Simulation summary

La3Cu4Ge4 in Immm by r2SCAN → ρ_calc 7.32 g/cm^3, formation energy with respect to competing phases 49 meV/atom, cohesive energy (E_coh) 4.53 eV atom⁻¹, electronic density of states at the Fermi level N(E_F) 0.29 per eV per atom
Nb7B4C4 in Immm, no. 71 by r2SCAN → ΔE_f -0.8 eV atom⁻¹
CuLaAs2 in P4/nmm, no. 129 by r2SCAN → atomic volume 21 Å³/atom
ThNiN2 in Cmcm, no. 63 by r2SCAN → theoretical E_gap 0.0 eV
PtNb4SiSb2 (211) in I4/mcm, no. 140 by r2SCAN → work function φ 3.9 eV
AlAuI4 in I-4, no. 82 by HSE06 → theoretical min. direct gap 3.42 eV
BaAuSi in P-6m2, (11-20) surface by PBE → specific surface energy 0.7 J/m^2
IrAs in P63/mmc by PBE → magnetization M 0.0 μ_B/atom
ZnTe:Li (N_Li = 10^16.7 cm⁻³, T_growth = 420 °C, anion share = 0.6) by our DFT code (r2SCAN) → log₁₀ of the valence-band hole concentration in cm⁻³ 16.78, acceptor ionization energy 0.0447 eV, log₁₀ solid solubility (cm⁻³) 18.95, thermodynamic supersaturation -0.590 eV
BaPbOI2 in C2/m by r2SCAN+rVV10 → theoretical min. direct gap 3.42 eV
Rh deposited on Rh(100) at 490 K at a rate of 0.003 ML/s by PBE → E_diff (terrace) 0.912 eV, migration barrier over a descending step 1.21 eV
scheelite-type RbTcO4 in I41/a by HSE06 → theoretical min. direct gap 4.93 eV
Pd2Y5Sb in I4/mcm, no. 140 by r2SCAN → ρ_calc 6.28 g/cm^3, formation energy with respect to competing phases 4 meV/atom, cohesive energy (E_coh) 4.75 eV atom⁻¹, electronic density of states at the Fermi level N(E_F) 0.63 per eV per atom
GaSb with 20% GaAs, doped with 10^19.2 cm⁻³ Zn, grown at 680 °C with anion share 0.42 by our DFT code (r2SCAN) → log₁₀ of the valence-band hole concentration in cm⁻³ 19.20, acceptor ionization energy 0.0130 eV, thermodynamic supersaturation -0.721 eV
HCC–Si–Si–F dimer with S inserted into the dimer bond (−1% applied strain) by VASP (PBE, half hole) → Si 2p core-level shift of the right atom 1.34 eV
AlSrLiF6 (LiSAF) by r2SCAN+U, at the ground state's structure → estimated depth of the Eu²⁺ 5d level below the conduction band minimum 0.46 eV